First-principles data

- As2 Ta1 W1 in Pmc2₁, (1,1) superlattice: HSE06 mean atomic volume 16.9 Å3/atom
- Mo2CoPt in I4/mmm: LAK DOS within ~0.4 eV of E_F 0.712 states/eV per atom
- Au1 Pd2 Zn1 in P4/mmm: HSE06 mean atomic volume 15.4 Å3/atom
- Pb1 Sn1 Te2 in P3̄m1, (3,3) superlattice: PET-MAD-S 1.6 (machine-learned potential) mean atomic volume 34.3 Å3/atom
- Co4NiPt in P21/m, 4 + 4 superlattice: EAM (force field) bulk modulus 185 GPa
- Ni4 Sc1 Zn1 in F4̄3m: AM05 DOS within ~0.4 eV of E_F 0.773 states/eV per atom
- C1 Si1 Sn1 in I4̄m2: PBEsol (remark: doubtful: it relaxed to a cell whose proportions differ from the given one's by over 8%) formation energy 0.60 eV atom⁻¹
- Al5 W1 in P6₃22: PBEsol mean atomic volume 15.1 Å3/atom
- La1 N1 O1 Sr1 in R3m: RPA@r²SCAN formation energy -2.15 eV atom⁻¹
- Ge1 O1 Pt1 in Pca2₁: DD-RSH-CAM calculated energy gap 1.73 eV
- NbAsP in P2/m, 1 + 1 superlattice: PBEsol formation energy -0.68 eV atom⁻¹
- Ge1 Sb2 Se4, 2D sheet, bilayer, parallel stacking, Se over Se: HSE06 calculated energy gap 0.00 eV